Computed values

1. Tl3Co4F13 (space group I4/mmm): the learned potential PET-OMATPES, at its own relaxed structure and not DFT's volume V after geometry optimisation with a machine-learned force field 13.05 Å^3/atom, MLIP formation energy (MLIP-relaxed structures) -2.071 eV atom⁻¹, MLIP energy above competing phases (MLIP-relaxed structures) 93 meV per atom
2. PbU2O4F4 (space group C2/m): r2SCAN+rVV10 net magnetization 0.00 μB per atom
3. trigonal RbCu3O2 (space group P-3m1, No. 164): r2SCANh average volume per atom 19.6 Å^3/atom
4. full-Heusler YPd2Pb: DFT-PBE calculated bandgap energy 0.00 eV; vs experimental value: band gap = 0 eV (BiF3 type, a metal, no gap)
5. ErWB2 (space group Pnma): DFT-PBE density ρ 11.91 g cm⁻³, energy relative to the most stable decomposition products 61 meV per atom, total DOS at the Fermi energy 0.45 per eV per atom
6. rhombohedral CsSr2InCl6 (space group R3, No. 146): r2SCAN+rVV10 average volume per atom 34.0 Å^3/atom
7. trigonal Ge3Mo4S11 (space group P3, No. 143): r2SCAN+rVV10 formation energy from the elements -0.70 eV atom⁻¹
8. monoclinic FeSnSe2 (space group P21/c, No. 14): DFT-PBE net magnetization 0.00 μB per atom
9. NaMoSi2O6 (space group P-1): DFT-HSE06 largest atomic magnetic moment 1.57 μ_B, saturation magnetization 0.00 T
10. hexagonal Ba3SnSiS7 (space group P63, No. 173): DFT-r2SCAN density ρ 3.58 g cm⁻³, energy relative to the most stable decomposition products 73 meV per atom, cohesive energy (E_coh) 4.48 eV atom⁻¹
11. monoclinic KBa2OsO6 (space group P21/c, No. 14): DFT-r2SCAN calculated bandgap energy 0.00 eV
12. tetragonal Li7NbN4 (space group I-42m, No. 121): DFT-HSE06 calculated bandgap energy 4.37 eV